DFT results

Within PBEsol on r2SCAN geometries, an isolated Ca atom dissolved in bond-switching-generated amorphous SiO₂ of standard density (charge q = +1, E_F − E_VBM = E_g/2, mean of the per-cell minimum-energy sites) (remark: not checked against measurements; the glass is a bond-switching model) is found to have a solution energy (against bulk Ca) of -0.71 eV and a solution energy (against a free Ca atom) of -2.81 eV. Within RPBE on r2SCAN geometries, a Mo-on-Si substitution in titanium disilicide (TiSi₂) [Fddd, #70] (Δμ_i ≤ 0 and vacancy E_f ≥ 0 as the only bounds on the rich limits, no limits from other compounds) (remark: not checked against measurements) is found to have a solution energy (Ti-rich, Mo from bulk Mo) of 0.83 eV and a solution energy (Si-rich, Mo from bulk Mo) of 1.60 eV. Within optB86b-vdW on r2SCAN geometries, a Co-on-N substitution in diniobium nitride (Nb₂N) [P3̄1m, #162] (most stable of the symmetry-inequivalent sites) (remark: not checked against measurements) is found to have a solution energy (against bulk Co and N2) of 5.57 eV. Within RPBE on rescaled r2SCAN geometries, O trapped at a vacancy of Ni in nickel monoaluminide (NiAl) [Pm3̄m, #221] (O coordination: 4 Al + 1 Ni, incl. E_f of the Ni vacancy, μ_O from O₂(g), μ_Ni from elemental Ni) (remark: not checked against measurements) is found to have a solution energy (without zero-point energy) of -0.50 eV and a solution energy (with zero-point energy from r2SCAN) of -0.49 eV.